{"formula": "α-cristobalite SiO2(101) with 4.9 single silanols per nm²", "case": "reaction O-AlMe2* + H2O + H2O → O-AlMe(OH)* + CH4 + H2O (co-reactant's ligand exchange; following O-H* + AlMe3 → O-AlMe2* + CH4; the grafted Al is bonded to one O and one OH of the surface), 1.63 nm² cell", "xc": "HSE06-D3(BJ)//r²SCAN+rVV10", "remark": "r2SCAN+rVV10 missed its lab check on barriers", "transition-state energy (relative to the separated reactants) [eV]": -0.77, "reverse barrier (from the adsorbed products) [eV]": 1.37, "overall barrier (largest rise from any state to a later one, desorption included) [eV]": 0.62}